First-principles data

Compound  Symmetry  Case  Method  Remark  Result  measured
Ag4Al  Immm  at 10 GPa  DFT-HSE06  -  DOS near E_F (about ±0.2 eV) 0.199 states/eV per atom  -
Li2Sr2PAs  P-6m2  -  HLE16  -  harmonic average of the effective mass of holes over crystal directions 0.405 m0  -
SrCaBi2O6  R3  -  N12  -  B_0 88 GPa  -
Ba2PtAu  Amm2  -  DFT-r2SCAN  without LO-TO splitting  ω_max(Γ) 106 cm^-1  -
Sc3Sn  P6_3/mmc  -  DFT-PBEsol  -  DOS near E_F (about ±0.2 eV) 1.795 states/eV per atom  -
L12 PtPd3  -  -1% biaxial strain in the (001) plane  DFT-HSE06  -  DOS near E_F (about ±0.2 eV) 1.369 states/eV per atom; E_strained − E_unstrained 1.300 meV atom⁻¹; half-trace of the in-plane stress tensor (compression negative) -0.660 GPa  -
TiTa2Mo  Fm-3m  on the lattice of TiV2Mo  DFT-r2SCAN  -  room-temperature resistivity 13.0 micro-ohm cm  -
In2GeO  R-3m  -  DFT-PBEsol  -  E_form -0.53 eV atom⁻¹  -
TiSi2C3  P3m1  -  r²SCAN+D3(BJ)-ATM  -  E_form -0.30 eV atom⁻¹  -
WVN  P3m1  -  DFT-r2SCAN  -  in-plane ρλ product 6.118 10⁻¹⁶ Ω m²; (ρλ)_c 5.136 10⁻¹⁶ Ω m²  -
Si2SeS2  Cc  -  N12  -  harmonic average of the effective mass of holes over crystal directions 1.256 m0  -
ZrRhBi  F-43m  -  PET-OMat-S+D3(BJ) (machine-learned potential)  -  longitudinal wave velocity of the polycrystalline aggregate 4.772 km s⁻¹; aggregate shear-wave velocity V_S 2.464 km s⁻¹; θ_D from the mean sound velocity 294.9 K  -
Hf4PtZn  Cmmm  -  AM05  doubtful: it includes the strain energy of another functional's geometry  E_form -0.46 eV atom⁻¹  -
α-tellurium dioxide  -  -  DFT-HSE06  -  calculated band gap 4.16 eV  optical gap 3.75 eV (α)
SbP3  R3  -  SevenNet-0 (machine-learned potential)  doubtful: it relaxed to a cell whose proportions differ from the given one's by over 8%  mean atomic volume 23.9 Å³ per atom  -
CsInS2  I4/mcm  -  r²SCAN+rVV10  doubtful: it includes the strain energy of another functional's geometry  E_form -1.19 eV atom⁻¹  -
Mo2WB6  R-3m  -  DFT-HSE06  doubtful: the cell and its end members may not have kept one structure  MoB2–WB2 mixing energy (P6/mmm endmembers as reference) -22.83 meV atom⁻¹  -
Sr2PdAg  R3m  -  PET-MAD-S 1.6 (machine-learned potential)  -  mean atomic volume 35.4 Å³ per atom  -
GaPS2Se2  C2  on the lattice of InPS2Se2  DFT-PBEsol  -  calculated band gap 1.79 eV  -
Y2Zn6Sn  P-3m1  -  DFT-HSE06  -  calculated band gap 0.00 eV  -
Sr4NiPtCu2P4  Imm2  +2% biaxial strain in the (001) plane, other dimensions held  DFT-PBEsol  without LO-TO splitting  ω_max(Γ) 316 cm^-1  -
RbCuSe  I4/mmm  -  DFT-r2SCAN  -  ε(0) 6.0  -
wurtzite beryllia  -  -  DFT-r2SCAN  -  Hill shear modulus 164.7 GPa; Young's modulus (Voigt–Reuss–Hill average) 395.6 GPa; energy relative to the P42/mnm phase -14.77 meV atom⁻¹; Poisson's ratio from the Hill-averaged bulk and shear moduli 0.201; longitudinal wave velocity of the polycrystalline aggregate 12.08 km s⁻¹  shear modulus 165.33 GPa (wurtzite, 298 K, Hill average from single-crystal constants, ultrasonic pulse), Young's modulus 310 GPa (ceramic, 98% BeO), Poisson's ratio 0.26 (ceramic, 99.5% BeO), longitudinal speed of sound 11.54 km/s (ceramic, 5.6% voids)
InGa3As2Sb2  R3m  +3% biaxial strain in the (11-20) plane, other dimensions held  DFT-r2SCAN  -  average nearest-neighbor distance 2.602 Å; shortest As–neighbor distance in the first coordination shell 2.507 Å; d_max from As to its first coordination shell 2.637 Å  -